Simulation summary

crystal	symmetry	method	remark	net spin moment [μ_B/atom]
MgNi3F8	R-3m, no. 166	rev-vdW-DF2	-	0.5
Cr2FeAl	F-43m, no. 216	PBEsol+SOC	doubtful	0.3